Calculated properties

- Cr-doped Σ5 (001) twist grain boundary in fcc Rh, areal solute density 1/0.72 nm⁻²: r2SCAN (remark: not checked against measurements) free surface segregation energy E<sub>seg</sub> (bulk Rh substitutional reference, most stable site on either fracture surface, exothermic negative) -0.22 eV
- Ni segregated to the coincidence interface between Rh(111) and Ti(0001), one solute atom per 1.00 nm², with Ti strained 1.6% and 1.6% to fit a 16:13 surface-cell match at 13.9° rotation: r2SCAN (remark: not checked against measurements; an idealized interface, with no sites tried inside the Ti; a lower structure may exist; the conductor would break within itself first) energy of segregation to the free titanium fracture surface from substitutional solution in bulk rhodium (negative when exothermic) 0.03 eV